First-principles data

rev-vdW-DF2//r2SCAN+rVV10 run on amorphous HfF4, reaction Hf(C2H5)3* + F* + Zn(C2H5)2(g) → Hf(C2H5)4* + ZnF(C2H5)(g) at a top Hf atom (originally bonded to 6 F), 1.39 nm² cell (remark: not checked against measurements; one site of one small amorphous model) finished: reaction energy of the ligand uptake step = 2.09 eV
PBEsol + Landauer transport run on asymmetric 61.9° grain boundary (1 -5 5)/(-7 -1 1) (Σ17) in A15 Mo3Si (remark: the same calculation in r2SCAN missed its lab check on pure metals' clean boundaries; may not be converged) finished: specific resistance = 1.73 fΩ m², average electron reflection coefficient, incident from the (1 -5 5) grain = 56.5 %, average electron reflection coefficient, incident from the (-7 -1 1) grain = 58.2 %, specific Landauer conductance (per unit area) = 0.3316 ×10¹⁵ S/m²
LDA on r2SCAN+rVV10 geometries run on slab of Pca2_1 HfO2(001) in contact on both sides with the Ni face of short-circuited NiSi2(001) electrodes, ferroelectric: 8 cation layers, single domain, electrodes: fluorite-type NiSi2 strained to the ferroelectric, interfaces: abrupt, polarization reference: cubic fluorite (remark: not checked against measurements; the electrode is strained by up to 6.7%) finished: electric field in the film perpendicular to the interfaces (positive in the polarisation direction) = 2.9 MV/cm
HSE06 ΔSCF on r2SCAN+rVV10 geometries run on hydroxylated (0001) surface of α-Al2O3 with a bridging OH density of 15.3 nm⁻², Cl atom (in Cl4W; bonded to W; accepting 2 H bonds from O; one of 4 alike) of the adsorbed product of the step O-H* + WCl5 → O-WCl4* + HCl, surface coverage 0.73 nm⁻² (remark: its lab check passed, but had no case like this; the product may have lower forms) finished: Cl 2p3/2 BE (vs. E_vac of the adsorbate-free surface, one-point calibration to experiment) = 203.34 eV
r²SCAN run on Mo (space group Im-3m), Cu-C pair (Cu on Mo's site and interstitial C), 108-site supercell, 3.52 Å apart, sharing 2 host neighbours, C beside 6 Mo (remark: not checked against measurements; the interaction reaches far, so further shells and periodic images may matter) finished: Eb (positive if bound) = 0.184 eV
HSE06 at r2SCAN's lattice run on polar orthorhombic hafnium dioxide (space group Pca2_1), Ti-Si pair (Ti_Hf–Si_Hf), charge 0, C1 symmetry, local vibrational mode: the only one, mostly of atoms other than the defect's Si (remark: its lab check passed, but had no case like this; may lie within the host's longitudinal optical band) finished: ω_harm = 823 cm^-1
r2SCAN on HSE06 geometries run on rutile TiO2 (space group P42/mnm), Mn on Ti's site, charge -1, spin 2, about D2h symmetry, nucleus: O with 3 Ti at 1.95 Å, 4.55 Å from the atom with the most spin, mean of 2 alike finished: nuclear quadrupole coupling constant of ¹⁷O = 1.13 MHz, N↑ − N↓ in the atom's Voronoi cell = 0.003 electrons
r2SCAN+rVV10 on r2SCAN geometries run on one Ag interstitial in phosphorus-doped silica glass with one P per eight Si, electron chemical potential at midgap (remark: not checked against measurements; the glass is a bond-switching model) finished: most stable charge state = 1 e